Formula  Symmetry  System  Functional  Remark  Result
LiSrBi  Pnma  Na substituting for Sr, 1 in 8  HSE06 hybrid DFT  doubtful: it includes the strain energy of another functional's geometry  ΔE_sub 1.74 eV
tetragonal Cu₈P  I4/mmm  neutral antisite phosphorus on the copper sublattice (P_Cu) (next to 10 Cu and 2 P), 27-atom cell, P-rich  HSE06 hybrid DFT  doubtful: it includes the strain energy of another functional's geometry  energy of formation 0.29 eV